BaRhGa (space group P4/nmm) was studied in DFT-LDA, where its density of states within about 0.2 eV of the Fermi level equals 0.387 states/eV per atom.
VCu (space group Cmmm) (at the lattice parameters of VIr) was studied in DFT-LDA, where its density of states within about 0.2 eV of the Fermi level equals 1.324 states/eV per atom and its mean Fermi velocity equals 1.910 10⁵ m/s.
Within HSE06 hybrid DFT, Ta$_3$Ge$_2$Si$_4$ (space group C222) is found to have a density of states within about 0.2 eV of the Fermi level of 0.290 states/eV per atom.
Ta3Mg (space group P4/mmm) (on the lattice of Ta3In) was studied in r2SCAN+SOC, where its density of states within about 0.2 eV of the Fermi level equals 0.803 states/eV per atom and its mean Fermi velocity equals 3.543 10⁵ m/s.
ZrRuRhGa (space group F$\bar{4}$3m) (sheared by +2.25% between the [110] and [001] axes) was studied in GGA-PBEsol, where its density of states within about 0.2 eV of the Fermi level equals 0.099 states/eV per atom, its energy relative to the unstrained cell equals 2.277 meV/atom and its shear stress equals 2.151 GPa.
Within optB88-vdW+SOC, MnMoN$_2$ (space group P6$_3$/mmc) (remark: not the ground state) is found to have a density of states within about 0.2 eV of the Fermi level of 0.325 states/eV per atom, a largest spin moment on one atom of 4.112 μB and a largest orbital moment on one atom, in size of 0.005 μB.
Sr$_2$Ir$_2$AlSi (space group P4mm) (biaxially strained by -1.5% in the (001) plane) was studied in HSE06 hybrid DFT, where its density of states within about 0.2 eV of the Fermi level equals 0.511 states/eV per atom.
PtSe (space group R3m) was studied in GGA-PBEsol (remark: doubtful), where its density of states within about 0.2 eV of the Fermi level equals 0.460 states/eV per atom.
Within SOGGA, Ta$_2$NiIrPt$_2$Zn$_2$ (space group C222) is found to have a density of states within about 0.2 eV of the Fermi level of 0.599 states/eV per atom.
Hf$_5$Co (space group P4/mmm) was studied in r2SCAN meta-GGA, where its density of states within about 0.2 eV of the Fermi level equals 1.022 states/eV per atom.
Within GGA-PBEsol, Cu2Co2PtNi (space group P4/mmm) is found to have a density of states within about 0.2 eV of the Fermi level of 1.143 states/eV per atom, a spin polarisation near the Fermi level of -67.91 %, a shear modulus (Hill average) of 95.51 GPa, a Young's modulus (Hill average) of 249.0 GPa, an elastic constant C11 of 370.8 GPa and an elastic constant C12 of 116.6 GPa.
Within GGA-PBEsol, AgNi$_2$AlO$_4$ (space group I$\bar{4}$2m) (at the lattice parameters of AgZn$_2$AlO$_4$) is found to have a density of states within about 0.2 eV of the Fermi level of 0.369 states/eV per atom, a spin polarisation near the Fermi level of -98.31 % and a largest spin moment on one atom of 1.500 μB.
W$_5$Ru$_3$ (space group Pm) (at the lattice parameters of W$_5$Mo$_3$) was studied in SG4, where its density of states within about 0.2 eV of the Fermi level equals 0.898 states/eV per atom.
Within r2SCAN meta-GGA, LaIrSiO (space group P4/nmm) is found to have a density of states within about 0.2 eV of the Fermi level of 0.145 states/eV per atom.
Within r2SCAN+D3(BJ)-ATM+SOC, HfTaCSb (space group P$\bar{6}$m2) is found to have a density of states within about 0.2 eV of the Fermi level of 0.328 states/eV per atom.
Within r2SCAN meta-GGA, DyCoSi (space group P4/nmm) is found to have a density of states within about 0.2 eV of the Fermi level of 1.870 states/eV per atom, a spin polarisation near the Fermi level of -66.66 % and a largest spin moment on one atom of 4.732 μB.